Calculated properties

compound & system & functional & remark & shortest adsorbate–surface Br–Rh distance [Å] \\
\hline
HBr(ads) on clean Rh(111) & molecular adsorbate, areal density 1.01 nm⁻² & vdW-DF2 & at best metastable, as a reacted form is lower in r2SCAN+rVV10 & 2.94 \\